r2SCAN+rVV10 gives BiAuSe2(31-1) [C2/m] a γ_surf of 0.31 J/m2.
r2SCAN+DMFT at 600 K with a fixed double counting predicts that L10 FePd [P4/mmm] (double counting: fixed, bands: r2scan, kelvin: 600) has a minimum of the magnetic-ion character at the VBM and at the CBM (DMFT, 0 if gapless or if the gap is set by a wide band) of 0.00 % and a site-averaged persistent magnetic moment μ_Fe in DMFT of 2.71 μ_B.